{"compound": "VMoB3", "space_group": "Cmcm", "method": "r2SCAN meta-GGA", "plasma energy ħω_p [eV]": 5.15, "RMS Fermi velocity [×10⁵ m/s]": 4.86, "bulk resistivity × electron mean free path [×10⁻¹⁶ Ω m²]": 9.54, "minimum unscreened plasma frequency [eV]": 4.11, "plasma frequency along the direction where it is highest [eV]": 5.80, "ρ_0λ along the best axis [×10⁻¹⁶ Ω m²]": 7.63}
{"compound": "tetragonal Sc₂Co₅CuB₂", "space_group": "P4/mbm, #127", "method": "r2SCAN meta-GGA", "plasma energy ħω_p [eV]": 2.55, "RMS Fermi velocity [×10⁵ m/s]": 2.45, "bulk resistivity × electron mean free path [×10⁻¹⁶ Ω m²]": 19.9, "minimum unscreened plasma frequency [eV]": 1.80, "plasma frequency along the direction where it is highest [eV]": 3.61, "ρ_0λ along the best axis [×10⁻¹⁶ Ω m²]": 10.3}
{"compound": "Y2AgZn3Al4", "space_group": "P-4m2", "method": "r2SCAN meta-GGA", "plasma energy ħω_p [eV]": 4.88, "RMS Fermi velocity [×10⁵ m/s]": 7.34, "bulk resistivity × electron mean free path [×10⁻¹⁶ Ω m²]": 15.9, "minimum unscreened plasma frequency [eV]": 4.73, "plasma frequency along the direction where it is highest [eV]": 4.96, "ρ_0λ along the best axis [×10⁻¹⁶ Ω m²]": 15.3}
{"compound": "orthorhombic Au₄Sb", "space_group": "Imma, #74", "method": "r2SCAN meta-GGA", "plasma energy ħω_p [eV]": 5.31, "RMS Fermi velocity [×10⁵ m/s]": 8.38, "bulk resistivity × electron mean free path [×10⁻¹⁶ Ω m²]": 15.6, "minimum unscreened plasma frequency [eV]": 4.19, "plasma frequency along the direction where it is highest [eV]": 5.90, "ρ_0λ along the best axis [×10⁻¹⁶ Ω m²]": 12.8}
{"compound": "orthorhombic CuAu₅Al", "space_group": "Cmcm, #63", "method": "r2SCAN meta-GGA", "plasma energy ħω_p [eV]": 5.28, "RMS Fermi velocity [×10⁵ m/s]": 8.59, "bulk resistivity × electron mean free path [×10⁻¹⁶ Ω m²]": 16.1, "minimum unscreened plasma frequency [eV]": 4.87, "plasma frequency along the direction where it is highest [eV]": 5.74, "ρ_0λ along the best axis [×10⁻¹⁶ Ω m²]": 14.1}
{"compound": "La3Pt8Ga3", "space_group": "C2/m", "method": "r2SCAN meta-GGA", "plasma energy ħω_p [eV]": 3.15, "RMS Fermi velocity [×10⁵ m/s]": 4.76, "bulk resistivity × electron mean free path [×10⁻¹⁶ Ω m²]": 25.1, "minimum unscreened plasma frequency [eV]": 2.36, "plasma frequency along the direction where it is highest [eV]": 4.15, "ρ_0λ along the best axis [×10⁻¹⁶ Ω m²]": 15.5}
{"compound": "ScAu6In", "space_group": "C2/m", "method": "r2SCAN meta-GGA", "plasma energy ħω_p [eV]": 4.80, "RMS Fermi velocity [×10⁵ m/s]": 7.08, "bulk resistivity × electron mean free path [×10⁻¹⁶ Ω m²]": 16.1, "minimum unscreened plasma frequency [eV]": 4.14, "plasma frequency along the direction where it is highest [eV]": 5.13, "ρ_0λ along the best axis [×10⁻¹⁶ Ω m²]": 14.2}
{"compound": "Sc2PtGa3", "space_group": "Fmmm", "method": "r2SCAN meta-GGA", "plasma energy ħω_p [eV]": 3.87, "RMS Fermi velocity [×10⁵ m/s]": 4.82, "bulk resistivity × electron mean free path [×10⁻¹⁶ Ω m²]": 17.0, "minimum unscreened plasma frequency [eV]": 2.77, "plasma frequency along the direction where it is highest [eV]": 5.12, "ρ_0λ along the best axis [×10⁻¹⁶ Ω m²]": 10.2}